First-principles data

At the rev-vdW-DF2 level, SiH3N(CH3)2_ad → N(CH3)2_ad + SiH3_ad on I-precovered TaSi2(10-12) (Si-term., 6.5 I_ad/nm²) (A = 1.53 nm²) (remark: the surface itself rearranges; the layer rearranges into a higher form than its reference, and a lower one may exist; the search may have missed a lower arrangement of the layer) shows a N–Si distance in the transition state, breaking bond of 2.37 Å, a magnitude of the imaginary vibrational wavenumber at the saddle point, slab kept rigid of 122 cm-1, a net atomic Bader charges summed over the adsorbate in the transition state of -0.96 e and a zero-point energy contribution to the forward activation barrier of 0.00 eV.